Computed values

FePd8Cu2 (C2/m, monoclinic); HSE; calculated band gap: 0.0 eV
Sr3LaPt8 (Cm, monoclinic), neutral La-on-Sr antisite (next to 1 La, 12 Pt and 3 Sr), 36-atom supercell, elemental reference states; HSE (remark: doubtful: it includes the strain energy of another functional's geometry); defect formation energy: -0.9 eV
KB3H8 (P21/m), Zn substituting for B (4-fold site), 8.33% Zn; GGA-PBEsol; total magnetic moment per cell: 0.999 μB; max. atomic spin moment ms: 0.165 μB
Ta6FeRu (C2/m); optPBE-vdW; V/N: 17 Å³ per atom